## Ru2CoNiAl4 in P4mm, on the lattice of Ru2PtNiAl4
HISS+SOC results
computed band gap: 0.00 eV